| formula | space group | method | colour parameter L* | CIE 1976 a* coordinate | b* coordinate in CIELAB colour space | chroma C* |
|---|---|---|---|---|---|---|
| AuGaTe2 | Ibam | r2SCAN+rVV10 | 68 | -1 | -3 | 4 |